Computed values

According to DD-PBE0 on HSE06 geometries, N on O's site next to N on O's site in rutile SnO2 (P42/mnm) (charge +2, spin 1, about C1 symmetry, nucleus: Sn with 4 O at 1.94 to 2.08 Å and 2 N at 2.12 to 2.41 Å, 2.12 Å from the atom with the most spin) (remark: the isotropic part lacks core polarization) has an isotropic ¹¹⁹Sn hyperfine coupling constant A_iso of -124 MHz and an axial component b of the tin-119 hyperfine tensor (A∥ = A_iso + 2b) of -24.8 MHz.

According to hybrid DFT (HSE06), interstitial H near the interface of SiO2 on GaN(1-100) (5.3 Å into the GaN from interface 1, bonded to 1 N at charge +1, bonded to 3 Ga at charge -1) (remark: one site in one model; its depth differs with its charge) has a net spin polarization N↑ − N↓ in charge state +1 of 0.00 μ_B, a d(H–N), shortest bond of the H atom, q = +1 of 1.006 Å and an IAO charge on the hydrogen atom (q = +1) of 0.24 e.

At the DD-PBE0 on HSE06 geometries level, Nb on the Zr site paired with F on the O site (Nb_{Zr}–F_{O}) in baddeleyite (ZrO2) (charge 0, spin 1, on the O site with 3 Zr at a mean 2.09 Å, about C1 symmetry, nucleus: Nb with 6 O at 2.09 to 2.28 Å and 1 F at 2.22 Å, part of the defect and with the most spin) (remark: transition-metal guests' couplings missed their lab check; much of the isotropic part may be the PAW potential's error; the PAW potential put a test molecule's isotropic part far off; the orbital term is left out, and may be large) shows an A_iso(⁹³Nb) of -257 MHz.

At the hybrid DFT (HSE06) level, the F interstitial paired with Cl on the C site (F_{i}–Cl_{C}) in 4H-SiC (at the h site of C, total magnetic moment 0 μ_B for q = 0 and 1 μ_B for q = -1, metastable configuration for q = 0) (remark: a lower electronic state was found; such values missed their lab check) shows a ΔE_rel at q = 0, initial geometry q = -1 of 0.55 eV, a S (q = 0, from the q = -1 geometry) of 11, an effective mode energy in charge state 0, one-dimensional 0/-1 configuration coordinate of 44 meV, a ΔE_rel at q = -1, initial geometry q = 0 of 0.42 eV, a S (q = -1, from the q = 0 geometry) of 8.6 and an effective mode energy in charge state -1, one-dimensional 0/-1 configuration coordinate of 41 meV.

At the PBEsol on r²SCAN+rVV10 geometries level, a free-standing (001) film of 6 cation layers cut from monoclinic (P21/c) HfO2 (2×1 cell, bare, doped with 2 In for Hf and 1 O vacancy per 53 Å² cell, dopants in the second cation layer) (remark: the same calculation in r2SCAN+rVV10 missed its lab check) shows an energy change on moving In from the film's middle to the site, negative if favorable of -0.124 eV per In.

At the RPBE level, O diffusion along the Σ11 (332)[1-10] symmetric tilt grain boundary in fcc Cu (remark: the same calculation in r2SCAN missed its lab check) shows an activation energy for migration of interstitial O along [1-10] of 0.20 eV and an activation energy for migration of interstitial O along [11-3] of 1.06 eV.

At the r²SCAN+rVV10 level, the ligand transfer F* + SiCl3(CH3) → Cl* + SiFCl2(CH3), which hands Cl to a top Al atom (originally bonded to 5 F) on α-AlF3(01-12) at its fivefold site (1.92 nm² cell) (remark: not checked against measurements; the ligand ends on another atom) shows a reaction energy from the deepest bound state found to the separated products of 1.39 eV.

According to ωB97M-V with measured sublimation enthalpies and rev-vdW-DF2's formation energy of the solid, the reaction Sc(MeCp)3(g) + 1/2 Si2H6(g) → ScSi(s) + 3 cyclo[C(CH2)CHCHCHCH](g) + 3 H2(g) (remark: this method missed its lab check) has an enthalpy of reaction at 298 K of 5.26 eV.

At the DFT (r2SCAN) level, an In atom (bonded to 6 O; 3.82 Å from the defect) at an O vacancy holding two H (charge +2; as one H on metal and a hydroxyl; the missing O was bonded to 2 In and 2 Zn; nearest metals Zn at 1.9 Å, In at 2.1 Å, Zn at 2.6 Å, In at 3.0 Å and In at 3.6 Å) in amorphous In-Zn-O with In:Zn = 1:1 (remark: such values missed their lab check, which had only other elements; a learned potential made the glass; the sign means little, as η is near 1) shows a nuclear quadrupole interaction constant C_Q(¹¹⁵In) of 147 MHz and a quadrupolar asymmetry parameter ηQ of 0.91.

At the r²SCAN on HSE06 geometries level, the Cu interstitial paired with S on the O site (Cu_{i}–S_{O}) in quartz (SiO2) (#154) (charge 0, spin 1/2, about C1 symmetry, nucleus: O with 2 Si at 1.62 Å, 3.21 Å from the atom with the most spin) (remark: this charge is never the stable one; in a test radical the isotropic part was over 25% off the all-electron value) shows an isotropic ¹⁷O HFCC of -11.4 MHz and an axial component of the ¹⁷O hyperfine tensor, (A∥ − A_iso)/2 of -0.90 MHz.

According to HSE06 ΔSCF on r²SCAN+rVV10 geometries, an N atom (in C4H13N2Si; bonded to 2 C and Si; accepting an H bond from O) of the adsorbed product of the step O-H* + SiH(NMe2)3 → O-SiH(NMe2)2* + HNMe2 on hydroxyl-covered α-Al2O3(0001) bearing 5.1 bridging and 5.1 terminal OH per nm² (θ = 0.73 nm⁻²) (remark: its lab check passed, but had no case like this; the product may have lower forms) has a N 1s core ionization energy (relative to the vacuum level of the surface with no adsorbate, calibrated using one experimental peak) of 404.02 eV.

At the rev-vdW-DF2 level, the surface step Al(CH3)2Cl* + RuF5* → Al(CH3)2ClF* + RuF4* on the Al/Ru-terminated (110) face of RuAl (remark: this method puts whole depositions too far uphill; an adsorbate has partly split) shows a reaction energy at infinite separation of the adsorbed species of -1.24 eV.

At the DFT (r2SCAN) level, the F interstitial paired with Be on the Ga site (F_{i}–Be_{Ga}) in GaN (charge 0, C1 symmetry, local vibrational mode: the 5th highest of 5, in a phonon gap) shows a modal KE fraction (N neighbour, 1.53 Å from defect F) of 0.25, a KE(defect F)/KE(mode) of 0.21, a fraction of the mode's kinetic energy on a nearby Ga atom of 0.09, a KE(defect Be)/KE(mode) of 0.02 and a vibration angle of the defect's F atom with respect to the c-axis of 74 °.

According to r²SCAN with semicore states, an O atom (bonded to 1 Ga and 2 Zn at 1.84 to 2.01 Å) in amorphous InGaZnO_x (In/Ga/Zn molar ratio 1/1/4) (defect-free, melt-quenched sample 5) (remark: such values missed their lab check; a learned potential made the glass) has a ¹⁷O C_Q of 5.27 MHz.

According to r²SCAN on HSE06 geometries, Al on the Si site paired with Al on the Si site (Al_{Si}–Al_{Si}) in sinoite (Si2N2O) (charge 0, spin 1, about C1 symmetry, nucleus: N with 1 Si at 1.73 Å and 2 Al at 1.86 to 1.87 Å, with the most spin) (remark: in a test radical the isotropic part was over 25% off the all-electron value) has an isotropic ¹⁴N hfcc of 22.2 MHz and a nitrogen-14 anisotropic hyperfine parameter (A∥ − a)/2 of 18.0 MHz.

At the r²SCAN with semicore states level, an O atom (bonded to 2 Ga and 1 Zn at 1.82 to 2.09 Å) in amorphous Ga-Zn oxide (Ga:Zn = 5:1) (defect-free, quenched sample 6) (remark: such values missed their lab check; a learned potential made the glass) shows a ¹⁷O C_Q of 5.82 MHz.